Relaxed structures from a DFT study of NiCl2 adsorbed on Al/Ni-terminated NiAl(110) precovered with 3.2 CH3CH(CH2)CH3 per nm²

They can include metastable forms and reference structures, such as a clean host or a free molecule. Learned potentials proposed many of the starting structures, and made any amorphous part.

A slab (Al32C12Cl2H27Ni33), relaxed in rev-vdW-DF2 with the first 32 atoms held:
106
Lattice="9.9787 0 0 -3.3262 9.408 0 0 0 25" pbc="T T F"
Ni 0 0 6
Al 2.495 0 6
Ni 4.989 0 6
Al 7.484 0 6
Al -0.832 2.352 6
Ni 1.663 2.352 6
Al 4.158 2.352 6
Ni 6.652 2.352 6
Ni -1.663 4.704 6
Al 0.832 4.704 6
Ni 3.326 4.704 6
Al 5.821 4.704 6
Al -2.495 7.056 6
Ni 0 7.056 6
Al 2.495 7.056 6
Ni 4.989 7.056 6
Al 0.832 1.176 8.037
Ni 3.326 1.176 8.037
Al 5.821 1.176 8.037
Ni 8.316 1.176 8.037
Ni 0 3.528 8.037
Al 2.495 3.528 8.037
Ni 4.989 3.528 8.037
Al 7.484 3.528 8.037
Al -0.832 5.88 8.037
Ni 1.663 5.88 8.037
Al 4.158 5.88 8.037
Ni 6.653 5.88 8.037
Ni -1.663 8.232 8.037
Al 0.832 8.232 8.037
Ni 3.326 8.232 8.037
Al 5.821 8.232 8.037
Ni 4.998 0.005 10.029
Al 0.838 4.681 10.013
Ni 3.296 4.693 10.037
Al 5.823 4.711 10.009
Ni 0.001 7.031 10.001
Al 7.473 7.024 9.981
Ni 4.949 7.055 10.011
Al 2.518 0.017 10.081
Al 7.49 -0.001 10.086
Al -0.778 2.342 10.114
Al 4.167 2.337 10.065
Ni 6.727 2.407 10.105
Ni 8.32 4.636 10.108
Al 2.505 7.088 10.065
Ni -3.297 9.404 10.051
Ni 1.704 2.335 10.211
Ni 5.018 3.599 11.91
Ni 1.643 5.901 11.91
Ni 6.635 5.875 11.923
Ni -1.712 8.127 11.883
Ni 8.381 1.14 12.016
Al 5.901 1.238 12.019
Ni 0.053 3.657 12.017
Al 0.753 8.184 12.049
Al 5.822 8.162 12.043
Ni 3.378 1.193 12.131
Al -0.883 5.905 12.078
Al 4.168 5.867 12.088
Al 0.863 1.047 12.244
Al 2.545 3.555 12.233
Ni 3.316 8.221 12.152
Al 7.471 3.574 12.524
Ni 5.02 0.032 13.793
H 0.145 3.729 13.835
H 8.631 1.162 13.909
C 1.266 3.913 13.884
C -0.247 0.925 14.014
H 1.737 6.05 14.065
H -1.558 8.339 14.391
Cl 3.603 1.486 14.475
H 0.11 1.82 14.547
H 1.61 3.038 14.463
H 6.663 5.956 14.505
Cl 3.25 8.17 14.528
H 5.923 8.279 14.541
H 7.128 2.176 14.644
C 7.303 3.263 14.555
H 5.254 3.861 14.694
C 1.475 5.195 14.73
H -0.639 5.759 14.815
H 8.273 3.455 15.05
C 6.472 9.136 14.988
H 3.578 4.795 15.124
C 6.174 3.981 15.299
C -2.094 8.665 15.303
C 6.444 5.469 15.475
C 0.22 5.602 15.493
C 2.65 4.996 15.68
H 1.82 0.063 15.763
H 5.584 5.99 15.927
H 0.382 6.545 16.039
H -2.12 7.818 16.003
H 8.068 0.464 16.128
H 7.316 5.623 16.131
H -0.069 4.823 16.219
C 9.089 0.099 16.299
H 2.464 4.133 16.341
H 2.811 5.887 16.304
H 5.665 2.259 16.549
C 5.924 3.322 16.662
H 9.656 0.894 16.814
H 5.709 8.639 16.975
H 5.102 3.819 17.202
H 6.829 3.388 17.29

A slab (Al32C12Cl2H27Ni33), relaxed in rev-vdW-DF2 with the first 32 atoms held:
106
Lattice="9.9787 0 0 -3.3262 9.408 0 0 0 25" pbc="T T F"
Ni 0 0 6
Al 2.495 0 6
Ni 4.989 0 6
Al 7.484 0 6
Al -0.832 2.352 6
Ni 1.663 2.352 6
Al 4.158 2.352 6
Ni 6.652 2.352 6
Ni -1.663 4.704 6
Al 0.832 4.704 6
Ni 3.326 4.704 6
Al 5.821 4.704 6
Al -2.495 7.056 6
Ni 0 7.056 6
Al 2.495 7.056 6
Ni 4.989 7.056 6
Al 0.832 1.176 8.037
Ni 3.326 1.176 8.037
Al 5.821 1.176 8.037
Ni 8.316 1.176 8.037
Ni 0 3.528 8.037
Al 2.495 3.528 8.037
Ni 4.989 3.528 8.037
Al 7.484 3.528 8.037
Al -0.832 5.88 8.037
Ni 1.663 5.88 8.037
Al 4.158 5.88 8.037
Ni 6.653 5.88 8.037
Ni -1.663 8.232 8.037
Al 0.832 8.232 8.037
Ni 3.326 8.232 8.037
Al 5.821 8.232 8.037
Al 2.532 0.001 10.043
Al -0.804 2.329 10.043
Al 5.833 4.67 10.044
Al -2.468 7.038 9.993
Al 2.524 7.034 10.037
Ni 5.025 7.068 10.035
Al 4.182 9.394 10.023
Ni 6.655 9.372 10.035
Al 4.187 2.33 10.082
Ni 1.72 2.36 10.068
Ni 6.714 2.371 10.06
Ni 3.338 4.644 10.068
Ni -1.651 4.683 10.11
Al 0.848 4.691 10.067
Ni 0.024 7.05 10.107
Ni 1.666 9.345 10.056
Ni 6.7 5.917 11.881
Ni -1.675 8.178 11.879
Al 0.851 1.15 12.035
Ni 3.342 1.141 12.046
Ni 8.341 1.146 11.981
Al 5.827 1.17 11.96
Ni 0.011 3.448 11.976
Ni 5.019 3.523 12.042
Ni 1.744 5.892 11.975
Al 4.188 5.875 12.032
Ni 3.361 8.21 11.962
Al -0.783 5.847 12.204
Al 5.893 8.186 12.216
Al 2.513 3.512 12.295
Al 7.531 3.464 12.274
Al 0.907 8.203 12.268
H 8.007 0.72 13.818
H 3.712 8.653 13.837
C 4.784 9.001 13.8
H 3.186 0.791 13.926
H 5.278 3.867 13.893
Ni 0.768 4.747 13.94
C 6.41 3.835 13.99
C 0.268 9.144 14.01
H 6.649 4.881 14.238
H -0.619 8.571 14.317
Cl -0.918 5.953 14.576
Cl 2.406 3.564 14.688
H -2.5 8.674 14.747
H 5.483 0.346 14.844
H 8.792 2.597 14.797
H 6.113 6.65 14.823
H 2.131 7.195 14.805
H 6.301 1.939 14.993
H 0.184 0.871 15.185
C 6.666 2.952 15.236
C 5.367 8.643 15.2
C 1.273 9.184 15.184
H 4.382 6.678 15.251
C -3.208 9.203 15.405
C 5.36 7.14 15.459
C 8.134 2.838 15.649
C 1.755 7.808 15.641
H 4.693 9.122 15.94
H 3.653 1.526 16.11
H 8.493 3.783 16.079
H 0.936 7.247 16.114
H 4.788 3.578 16.191
C 3.982 0.513 16.379
H 8.254 2.055 16.415
C 5.857 3.486 16.426
H 2.56 7.915 16.385
H -2.874 9.048 16.444
H 5.621 6.925 16.508
H 6.23 4.485 16.707
H -0.223 9.365 16.745
H 4.701 0.591 17.211
H 5.964 2.83 17.304

A slab (Al32C12Cl2H27Ni33), relaxed in rev-vdW-DF2 with the first 32 atoms held:
106
Lattice="9.9787 0 0 -3.3262 9.408 0 0 0 25" pbc="T T F"
Ni 0 0 6
Al 2.495 0 6
Ni 4.989 0 6
Al 7.484 0 6
Al -0.832 2.352 6
Ni 1.663 2.352 6
Al 4.158 2.352 6
Ni 6.652 2.352 6
Ni -1.663 4.704 6
Al 0.832 4.704 6
Ni 3.326 4.704 6
Al 5.821 4.704 6
Al -2.495 7.056 6
Ni 0 7.056 6
Al 2.495 7.056 6
Ni 4.989 7.056 6
Al 0.832 1.176 8.037
Ni 3.326 1.176 8.037
Al 5.821 1.176 8.037
Ni 8.316 1.176 8.037
Ni 0 3.528 8.037
Al 2.495 3.528 8.037
Ni 4.989 3.528 8.037
Al 7.484 3.528 8.037
Al -0.832 5.88 8.037
Ni 1.663 5.88 8.037
Al 4.158 5.88 8.037
Ni 6.653 5.88 8.037
Ni -1.663 8.232 8.037
Al 0.832 8.232 8.037
Ni 3.326 8.232 8.037
Al 5.821 8.232 8.037
Ni 5.015 0.046 10.016
Al 4.199 2.362 10.021
Ni -1.63 4.637 10.049
Al 0.832 4.688 10.028
Ni -0.031 7.067 10.049
Al 2.498 7.062 10.015
Ni -3.294 9.388 10.028
Al 4.201 9.392 10.046
Al -0.789 2.334 10.104
Ni 1.729 2.349 10.063
Ni 6.686 2.303 10.079
Al 5.829 4.647 10.059
Ni 3.355 4.724 10.12
Ni 4.968 6.981 10.087
Al 7.486 7.034 10.068
Al -0.806 9.403 10.081
Ni 6.631 5.759 11.946
Ni 1.634 5.933 11.893
Ni 3.324 8.226 11.921
Al 0.875 1.197 12.049
Ni 3.425 1.264 11.987
Ni 4.981 3.486 12.049
Al 0.87 8.25 12.043
Ni 8.369 1.096 12.052
Al 7.532 3.476 12.146
Ni 0.066 3.608 12.128
Al 2.444 3.586 12.095
Al -0.849 5.862 12.071
Al 5.804 8.143 12.053
Ni -1.641 8.212 12.08
Al 5.888 1.125 12.19
Al 4.169 5.849 12.448
C 4.625 1.913 13.787
Ni -3.112 9.211 13.807
H 3.583 1.597 14.034
H 4.614 3.024 13.959
C 1.045 3.388 13.98
H 2.168 3.327 14.093
H 0.747 2.364 14.278
Cl -1.298 7.959 14.337
C 3.727 6.481 14.364
H 3.92 7.572 14.411
H 6.567 1.017 14.452
H -1.414 4.83 14.533
H 2.634 6.375 14.473
H 6.38 5.628 14.569
H 1.497 8.649 14.732
C 5.577 1.293 14.876
H 0.982 5.354 14.908
C 0.633 4.33 15.135
Cl 8.957 0.566 15.365
C -0.872 4.371 15.374
C 4.985 0.03 15.485
H 6.309 3.244 15.523
H 8.713 3.353 15.52
H 4.22 4.714 15.497
C 4.433 5.799 15.546
C 5.942 5.999 15.514
H 6.186 7.07 15.596
H 4.013 0.24 15.961
C 5.864 2.337 15.955
H 2.344 9.03 16.243
H 2.413 3.78 16.304
H -1.1 4.97 16.27
H 6.435 5.477 16.348
C 1.32 3.83 16.417
H 4.931 2.62 16.473
H 6.568 1.933 16.697
H 0.954 2.821 16.668
H 2.778 6.263 16.914
C 3.874 6.34 16.871
H 4.149 7.401 16.984
H 1.097 4.493 17.267
H 4.292 5.789 17.73

A slab (Al32C12Cl2H27Ni33), relaxed in rev-vdW-DF2 with the first 32 atoms held:
106
Lattice="9.9787 0 0 -3.3262 9.408 0 0 0 25" pbc="T T F"
Ni 0 0 6
Al 2.495 0 6
Ni 4.989 0 6
Al 7.484 0 6
Al -0.832 2.352 6
Ni 1.663 2.352 6
Al 4.158 2.352 6
Ni 6.652 2.352 6
Ni -1.663 4.704 6
Al 0.832 4.704 6
Ni 3.326 4.704 6
Al 5.821 4.704 6
Al -2.495 7.056 6
Ni 0 7.056 6
Al 2.495 7.056 6
Ni 4.989 7.056 6
Al 0.832 1.176 8.037
Ni 3.326 1.176 8.037
Al 5.821 1.176 8.037
Ni 8.316 1.176 8.037
Ni 0 3.528 8.037
Al 2.495 3.528 8.037
Ni 4.989 3.528 8.037
Al 7.484 3.528 8.037
Al -0.832 5.88 8.037
Ni 1.663 5.88 8.037
Al 4.158 5.88 8.037
Ni 6.653 5.88 8.037
Ni -1.663 8.232 8.037
Al 0.832 8.232 8.037
Ni 3.326 8.232 8.037
Al 5.821 8.232 8.037
Al 4.157 2.327 10.049
Al 0.845 4.677 10.006
Ni 3.317 4.709 9.993
Al 5.827 4.737 10.002
Ni 0.007 7.007 10.029
Ni 4.945 7.08 10.03
Al 7.465 7.052 9.994
Ni 1.659 9.387 10.033
Ni 0.024 0.02 10.072
Al 2.514 0.004 10.097
Al -0.798 2.368 10.077
Ni 6.692 2.424 10.062
Ni 8.315 4.677 10.085
Al 2.488 7.054 10.131
Al 4.141 9.401 10.067
Ni 1.667 2.298 10.211
Ni 8.337 1.19 11.913
Ni 5.032 3.621 11.877
Ni 6.618 5.903 11.931
Ni -1.718 8.148 11.918
Al 5.882 1.26 11.993
Ni 0.01 3.636 11.991
Ni 1.564 5.726 12.043
Ni 3.378 1.184 12.133
Al 2.604 3.545 12.073
Al -0.923 5.908 12.104
Al 4.15 5.883 12.092
Al 0.768 8.148 12.073
Al 5.812 8.21 12.077
Ni 3.322 8.252 12.178
Al 0.839 1.078 12.369
Al 7.462 3.579 12.507
C 1.347 4.319 13.717
Ni 5.037 0.061 13.782
H 0.359 3.784 13.854
H 2.054 3.518 14.056
C 0.214 1.106 14.337
H 9.21 1.607 14.337
H 1.649 6.404 14.371
Cl 3.592 1.491 14.473
C 7.302 3.208 14.527
H 6.615 5.896 14.55
H -1.392 8.258 14.547
H 7.182 2.111 14.604
Cl 3.37 8.339 14.55
H 6.102 8.508 14.63
H 5.231 3.775 14.686
H 0.903 1.81 14.841
C 1.444 5.421 14.825
H -0.713 5.751 14.917
H 8.267 3.442 15.01
H 3.558 5.051 15.197
C -3.24 9.237 15.181
C 6.154 3.887 15.287
C 6.412 5.374 15.504
C -1.913 8.552 15.477
C 0.134 5.538 15.592
C 2.612 5.111 15.758
H 5.555 5.874 15.983
H -1.242 9.22 16.037
H -0.091 4.605 16.135
H -2.075 7.646 16.078
H 7.288 5.515 16.157
H 8.359 0.612 16.316
H 2.46 4.146 16.27
H 0.185 6.361 16.321
C 9.34 0.149 16.496
H 5.692 2.124 16.499
H 2.722 5.899 16.518
C 5.924 3.19 16.635
H -0.034 0.849 17.098
H 5.858 8.645 17.094
H 5.091 3.655 17.187
H 6.829 3.264 17.262

A slab (Al32C12H27Ni32), relaxed in rev-vdW-DF2 with the first 32 atoms held:
103
Lattice="9.9787 0 0 -3.3262 9.408 0 0 0 25" pbc="T T F"
Ni 0 0 6
Al 2.495 0 6
Ni 4.989 0 6
Al 7.484 0 6
Al -0.832 2.352 6
Ni 1.663 2.352 6
Al 4.158 2.352 6
Ni 6.652 2.352 6
Ni -1.663 4.704 6
Al 0.832 4.704 6
Ni 3.326 4.704 6
Al 5.821 4.704 6
Al -2.495 7.056 6
Ni 0 7.056 6
Al 2.495 7.056 6
Ni 4.989 7.056 6
Al 0.832 1.176 8.037
Ni 3.326 1.176 8.037
Al 5.821 1.176 8.037
Ni 8.316 1.176 8.037
Ni 0 3.528 8.037
Al 2.495 3.528 8.037
Ni 4.989 3.528 8.037
Al 7.484 3.528 8.037
Al -0.832 5.88 8.037
Ni 1.663 5.88 8.037
Al 4.158 5.88 8.037
Ni 6.653 5.88 8.037
Ni -1.663 8.232 8.037
Al 0.832 8.232 8.037
Ni 3.326 8.232 8.037
Al 5.821 8.232 8.037
Al 4.166 2.339 10.016
Al 0.845 4.704 10.025
Ni 3.323 4.7 10.011
Al 5.831 4.709 10.048
Ni 0.029 7.031 10.029
Al -2.497 7.063 10.018
Ni 4.986 7.067 10.002
Al -0.822 9.406 10.049
Ni 1.671 9.393 10.001
Al 4.155 9.403 10.023
Ni 0.029 0.025 10.083
Ni 1.641 2.333 10.125
Al -0.832 2.352 10.106
Ni 6.666 2.383 10.096
Ni 8.31 4.679 10.088
Al 2.491 7.035 10.09
Ni 8.258 1.101 11.935
Ni 3.346 1.188 11.946
Ni 4.973 3.519 11.924
Ni 6.649 5.918 11.943
Ni -1.656 8.225 11.934
Ni 0.02 3.607 11.952
Ni 3.344 8.247 11.97
Al 5.79 1.15 12.129
Al 2.568 3.534 12.107
Ni 1.602 5.774 12.094
Al -0.882 5.939 12.075
Al 4.173 5.891 12.088
Al 0.849 8.233 12.115
Al 5.812 8.214 12.135
Al 0.831 1.148 12.434
Al 7.469 3.544 12.422
H 0.487 4.017 13.929
C 1.418 4.64 13.862
H 2.209 3.904 14.175
C 0.641 1.254 14.478
C 7.407 3.243 14.452
H 3.012 6.958 14.537
H -1.093 8.364 14.53
H 7.378 2.142 14.57
H 5.329 3.845 14.582
H 6.727 5.922 14.57
H -0.215 1.925 14.655
H 6.43 8.679 14.711
H 0.604 6.415 14.824
H 1.538 1.783 14.853
H 8.367 3.566 14.894
C 1.346 5.631 15.063
C 6.242 3.892 15.217
C -2.878 9.364 15.278
C 2.687 6.3 15.358
C 6.543 5.361 15.505
H 3.47 5.537 15.515
C -1.553 8.639 15.496
H 5.716 5.858 16.038
H -0.84 9.292 16.028
H 7.449 5.448 16.129
H -1.685 7.719 16.085
H -0.115 4.401 16.15
H 5.666 2.084 16.298
C 0.862 4.88 16.312
H 2.624 6.908 16.274
H 8.752 0.716 16.461
C 5.938 3.129 16.511
C 9.733 0.24 16.616
H 1.581 4.091 16.593
H 5.105 3.594 17.064
H 0.366 0.921 17.231
H 6.82 3.119 17.174
H 0.766 5.57 17.165
H 6.252 8.719 17.189
